Computed values

crystal, symmetry, system, functional, remark, result
cobalt monosilicide, #198, "Cl trapped at a vacancy of Si, Cl coordinated by 7 Co and 3 Si, vacancy formation energy included, Cl referenced to Cl2 gas and removed Si to elemental Si", PBEsol on rescaled r²SCAN geometries, not checked against measurements, heat of solution without zero-point correction 4.34 eV; zero-point-corrected dissolution energy (zero-point term from r²SCAN) 4.37 eV
nickel disilicide, #225, "Ge dopant on a Si site (Ge_Si), Δμi ≤ 0 and vacancy E_f ≥ 0 as the only bounds on the rich limits, no limits from other compounds", r2SCAN, not checked against measurements, "defect formation energy of dissolved Ge, Ni-rich chemical potentials, bulk Ge reference 0.37 eV; defect formation energy of dissolved Ge, Si-rich chemical potentials, bulk Ge reference 0.54 eV"
dimolybdenum carbide, #60, "Ti dopant on a Mo site (Ti_Mo), Δμi ≤ 0 and vacancy E_f ≥ 0 as the only bounds on the rich limits, no limits from other compounds", RPBE on r²SCAN geometries, not checked against measurements, "defect formation energy of dissolved Ti, Mo-rich chemical potentials, bulk Ti reference -1.30 eV; defect formation energy of dissolved Ti, C-rich chemical potentials, bulk Ti reference -1.58 eV"
Nb2N, P-31m, "Hf on Nb's site, rich limits set by the pure elements or spontaneous vacancies, ignoring other compounds", optB86b-vdW on r²SCAN geometries, not checked against measurements, "defect formation energy of dissolved Hf, Nb-rich chemical potentials, bulk Hf reference -0.58 eV; defect formation energy of dissolved Hf, N-rich chemical potentials, bulk Hf reference -2.16 eV"
rhodium aluminide, #221, "Sc dopant on a Rh site (Sc_Rh), Δμi ≤ 0 and vacancy E_f ≥ 0 as the only bounds on the rich limits, no limits from other compounds", r2SCAN, not checked against measurements; may not be converged with the cell's size, "defect formation energy of dissolved Sc, Rh-rich chemical potentials, bulk Sc reference 2.33 eV; defect formation energy of dissolved Sc, Al-rich chemical potentials, bulk Sc reference 0.55 eV"
TaB2, P6/mmm, Sn on Ta's site, PBEsol on r²SCAN geometries, not checked against measurements, solution energy of Sn relative to bulk Sn and bulk Ta 6.76 eV
Ta2AlC, #194, Y dopant on an Al site (Y_Al), RPBE on r²SCAN geometries, not checked against measurements, solution energy of Y relative to bulk Y and bulk Al 1.87 eV
trinickel silicide, #221, "Br trapped at a vacancy of Si, Br coordinated by 12 Ni, vacancy formation energy included, Br from HBr releasing H2, removed Si referenced to elemental Si", r²SCAN+rVV10 on rescaled r²SCAN geometries, not checked against measurements, heat of solution without zero-point correction 5.24 eV; zero-point-corrected dissolution energy (zero-point term from r²SCAN) 5.24 eV